| formula | system | theory | remark | adsorption Gibbs free energy ΔG_ads(T, p) at T = 200 °C and p = 10 Pa, harmonic approximation [eV] | adsorption Gibbs free energy ΔG_ads(T, p) at T = 300 °C and p = 10 Pa, harmonic approximation [eV] | adsorption Gibbs free energy ΔG_ads(T, p) at T = 400 °C and p = 10 Pa, harmonic approximation [eV] |
|---|---|---|---|---|---|---|
| PH3 adsorbed on the Si-terminated NiSi2(111) surface | - | rev-vdW-DF2 | this method missed its lab check on binding energies | 0.74 | 0.96 | 1.17 |
| Sc(Me-amd)3 adsorbed on Al/Sc-terminated Al3Sc(111) | Me-amd: N,N'-dimethylacetamidinate | r²SCAN+rVV10//rev-vdW-DF2 | the same calculation in rev-vdW-DF2 missed its lab check on binding energies | -0.82 | -0.44 | -0.05 |
| Al(hfac)I2 adsorbed on Al-terminated θ-CuAl2(001) | hfac: hexafluoroacetylacetonate | r²SCAN+rVV10//rev-vdW-DF2 | the same calculation in rev-vdW-DF2 missed its lab check on binding energies; an adsorbate has partly split; some starts fell apart, so it may be short-lived | -1.61 | -1.30 | -0.99 |
| cyclo[CH2CH2CH2CH2CH2]* on Al/Rh-terminated RhAl(110) | - | optB88-vdW//rev-vdW-DF2 | the same calculation in rev-vdW-DF2 missed its lab check on binding energies | 0.53 | 0.77 | 1.02 |
| SiF4/W(110) | - | optB88-vdW//rev-vdW-DF2 | the same calculation in rev-vdW-DF2 missed its lab check on binding energies | 0.77 | 0.98 | 1.19 |
| adsorbed cyclo[CH2CH2CH2CHCH] on the Si-terminated tetragonal MoSi2(112) surface | - | rev-vdW-DF2 | this method missed its lab check on binding energies | 0.03 | 0.32 | 0.60 |
| BH3/Mo(111) | - | rev-vdW-DF2 | this method missed its lab check on binding energies | -1.67 | -1.43 | -1.18 |
| MeCpH adsorbed on Ir(111) | MeCpH: 1-methylcyclopentadiene | r²SCAN+rVV10//rev-vdW-DF2 | the same calculation in rev-vdW-DF2 missed its lab check on binding energies | -1.45 | -1.15 | -0.84 |